r²SCAN gives CoNi4 (R-3m, rhombohedral) a volumetric mass density of 9.24 g/cm^3, an energy relative to competing phases of 14 meV/atom, an E_coh of 4.66 eV per atom and a density of states at the Fermi level of 1.17 per eV per atom.